DFT (PBEsol) predicts that a nanosheet of Sb (remark: doubtful) has a work function of 3.79 eV.